First-principles data

* ordered Nb0.25Ta0.75Si (space group Pmmm): DFT-r2SCAN E_f -0.3 eV/atom
* CaZn5 (space group P6/mmm): DFT (LDA) E_f -0.3 eV/atom [measured: formation enthalpy = -33 kcal/mol, or -0.239 eV/atom (hexagonal, 298 K)]
* rock-salt HgSe (space group Fm-3m): PET-OMAD-S (machine-learned potential) E_f -0.1 eV/atom [measured: HgSe (α, F-43m): formation enthalpy = -57 kJ/mol, or -0.295 eV/atom (298.15 K, evaluated from vapour pressure, emf and solubility data)]
* W2SSe2Te (space group P3m1), ordering with P3m1 symmetry, 10% of pairs unlike: PET-MAD-S 1.6+D3(BJ) (machine-learned potential) E_f -0.5 eV/atom
* PbZrSe3 (space group R3m): optB88-vdW E_f -1.0 eV/atom
* BiFe2AlO6 (space group R3): DFT-PBE E_f -1.6 eV/atom
* Rb3VSe4 (space group I-42m): PET-OMat-S (machine-learned potential) E_f -1.0 eV/atom
* HoMn6Sn6 (space group P6/mmm): DFT-PBE E_f -0.1 eV/atom
* Cu6AuSn (space group P4/mmm): SevenNet-l3i5 (machine-learned potential) E_f 0.0 eV/atom
* CaZnHf2O6 (space group P4/mmm): MACE-MPA-0 (machine-learned potential) E_f -2.8 eV/atom
* ordered Sn0.75Si0.25Se2 (space group P-3m1): PET-OMat-S (machine-learned potential) (remark: doubtful: it includes the strain energy of another functional's geometry) E_f -0.3 eV/atom
* ordered Nb0.5Ta1.5Pt (space group Pmc21): DFT (LDA) E_f -0.3 eV/atom
* RuPtS4 (space group Cmmm): DFT-PBE (remark: doubtful: it includes the strain energy of another functional's geometry) E_f -0.1 eV/atom
* Li3Au3PAs (space group P3m1): DFT-PBEsol E_f -0.3 eV/atom
* zinc-blende GaP (space group F-43m): DFT-PBE E_f -0.4 eV/atom [measured: formation enthalpy = -24.9 kcal/mol (sphalerite, 298 K, from cell with black phosphorus, emf)]
* PdBrI (space group R3m): rev-vdW-DF2 E_f -0.4 eV/atom
* AgCuSn (space group I4mm): DFT-PBEsol E_f 0.1 eV/atom
* Cu3Co2Ni3 (space group P-4m2): PET-OMat-S (machine-learned potential) E_f 0.1 eV/atom
* NaMg4LaSb4 (space group P2/m): DFT-r2SCAN (remark: doubtful: it includes the strain energy of another functional's geometry) E_f -0.8 eV/atom
* Ge2Si (space group Cmcm): DFT-PBEsol E_f 0.0 eV/atom
* Mo2Ga3 (space group P4/m): DFT-PBEsol E_f 0.0 eV/atom
* Ni3Cu (space group Pmmm): DFT-r2SCAN (remark: doubtful: it includes the strain energy of another functional's geometry) E_f 0.0 eV/atom
* WAs2 (tungsten diarsenide) (space group I4/mmm): DFT-r2SCAN (remark: doubtful: it includes the strain energy of another functional's geometry) E_f 0.3 eV/atom
* Ti3AlB2 (space group P63/mmc): DFT-r2SCAN (remark: doubtful: it includes the strain energy of another functional's geometry) E_f -0.4 eV/atom